Calculated properties

| Compound | Space group | Case | Method | Remark | Result |
|---|---|---|---|---|---|
| orthorhombic Mg3Au2In | Pmc21, No. 26 | neutral gold vacancy (next to 1 In and 8 Mg), 24-atom cell, from the pure elements | PET-MAD-S 1.6 (machine-learned potential) | - | defect formation enthalpy ΔH_f 1.77 eV |
| Na10SrSn12 | I-43m | Mg substituting for Na (4-fold site), 1 in 20 | BEEF-vdW | - | computed max. energy gap near E_F 0.565 eV; computed gap between the highest occupied and lowest unoccupied levels 0.000 eV |
| MnCo4Ni8 | C2/m | (100) surface, 7.8 Å film | hybrid DFT (HSE06) | doubtful: it includes the strain energy of another functional's geometry | E_surf 1.89 J m-2 |
| Fe | Fm-3m | (111) surface, 9.8 Å film | DFT (r2SCAN) | - | density of states within about 0.2 eV of the Fermi energy 0.957 states/eV per atom; spin polarization around the Fermi energy -69.56 % |